crystal	space group	method	remark	bulk modulus [GPa]
IrRbCs₂O₆	No. 225	MACE-MPA-0 (machine-learned potential)	-	26
WNb₁₁	No. 71	PET-MAD-S 1.6 (machine-learned potential)	-	113
Nb₂Ta₂Ti₂C₃	No. 12	MACE-MPA-0 (machine-learned potential)	-	214
Cd₄NiIrBa₂	No. 38	SevenNet-l3i5 (machine-learned potential)	-	34
Rh₂RuTi₃	No. 123	PET-OMat-S (machine-learned potential)	-	186
AlCr	No. 129	LDA	-	175
In₂Ba₃O₅Se	No. 123	PBEsol	-	80
MnNdOTe₂	No. 12	PET-OMat-S (machine-learned potential)	-	63
Ni₂Pt₃Co₂	No. 107	EAM (force field)	-	190
Ru₂CoY₂	No. 71	r²SCAN	-	118
FeK₂Se₂O₆	No. 166	PBEsol	-	57
PbCoGdSi₂	No. 40	PET-OMat-S (machine-learned potential)	-	89
TiMo2AlC2	P63/mmc	PBEsol	-	234
MgIrRuMnC	Pmmm	PBEsol	not the ground state	202
TaFeAs	P-62m	r²SCAN	doubtful: it relaxed to a cell whose proportions differ from the given one's by over 8%	200
Al₂NiCuRh₂	No. 65	PET-OMat-S (machine-learned potential)	-	111